Crystal  Space group  System  experiment  Method  Remark  Result
YScTe3  R3m  -  -  optB86b-vdW  -  magnetic moment 0.00 μB per atom
KLa₂CuTeS₃  Cmcm  element: Cu  -  a learned potential, harmonic, on a structure that the potential relaxed and DFT didn't  -  lowest optical phonon at Γ (negative if imaginary) by a learned potential 32 cm⁻¹; highest phonon at Γ without the LO shift by a learned potential 332 cm⁻¹; lowest phonon among the waves that double the cell (negative if imaginary) by a learned potential 22 cm⁻¹; most imaginary phonon (negative, or 0 if there is none) by a learned potential 0 cm⁻¹; top of the phonon spectrum by a learned potential 341 cm⁻¹; mean phonon frequency by a learned potential 145 cm⁻¹
CaAu  Pm-3m  wavelength: 633, thickness: 10  -  PBEsol, from the optical spectrum  -  plasma energy of the free electrons 6.93 eV
LiScS₂  I4₁/amd  -  -  r2SCAN meta-GGA  -  electronic permittivity 6.66; lowest optical vibration at Γ 132 cm⁻¹; highest vibration at Γ, with the longitudinal shift 431 cm⁻¹; lowest polar vibration 133 cm⁻¹; static birefringence 0.51
SrMg₂In₂N₄  Cm  -  -  r2SCAN meta-GGA  -  volume 15.0 Å³ per atom
VSbO4  C2/c  -  -  GW (G0W0 from r2SCAN)  -  theoretical band gap 3.21 eV
PtGe₂  Pa3̄  -  -  DFT (PBE)  -  magnetic moment 0.00 μB per atom
ScIn2GaBr6  Fm-3m  -  -  r2SCAN meta-GGA  -  magnetic moment 0.00 μB per atom
spinel GeSi₂N₄  -  -  -  r2SCAN meta-GGA  -  electron effective mass 0.35 electron masses
Cd2ZnTeO6  P-1  -  -  r2SCAN+rVV10  -  electron effective mass 0.26 electron masses
Li2ZnGeTe4  I-4  -  -  HSE06 hybrid DFT  -  theoretical least direct gap 2.10 eV
RbHClF  R3m  -  -  r2SCAN meta-GGA  -  static dielectric constant 4.0
orthorhombic NiGe  Pnma  -  -  r2SCAN, from the optical spectrum  -  plasma energy of the free electrons 5.13 eV
NaBiTeO₆  P312  -  -  r2SCAN meta-GGA  -  formation energy -1.18 eV per atom
Cs₂PbI₂Cl₂  I4/mmm  -  -  DD-RSH-CAM with spin-orbit coupling  -  theoretical excess of the least direct gap over the band gap by DD-RSH-CAM 0.00 eV
Lu₃MgN  Pm3̄m  -  -  r2SCAN+rVV10  -  volume 20.9 Å³ per atom
TlInSe₂  Fd3̄m  -  TlInSe2 (I4/mcm): band gap = 1.22 eV (single crystal, 300 K, indirect)  r2SCAN+rVV10  -  theoretical band gap 0.50 eV
ScRh₆Ir  Fm3̄m  -  -  DFT (PBEsol)  -  formation energy -0.36 eV per atom
LuTi₂O₅Cl  Cm  -  -  HSE06 hybrid DFT  -  theoretical least direct gap 4.64 eV
CsLiZrSe₃  Cmcm  -  -  r2SCAN meta-GGA  without LO-TO splitting  highest zone-center phonon 441 cm⁻¹
Mg₂RuGe  F4̄3m  -  -  r2SCAN meta-GGA  -  mean ε2 of the transitions between bands from 800 to 2500 nm 18.3; mean absorption of a small sphere in water from 700 to 1350 nm 7.2 μm² per μm³; mean absorption of a small sphere in water from 400 to 700 nm 24.5 μm² per μm³
V₄WRu₃  Im3̄m  -  -  r2SCAN+rVV10  -  volume 13.5 Å³ per atom
arsenopyrite FeAsS  -  -  band gap = 0.78 eV  r2SCAN meta-GGA  -  theoretical least direct gap 1.00 eV
BaSrO2  I41/amd  -  -  HSE06 hybrid DFT  -  theoretical least direct gap 3.79 eV; density 5.57 g/cm³; energy above competing phases 27 meV/atom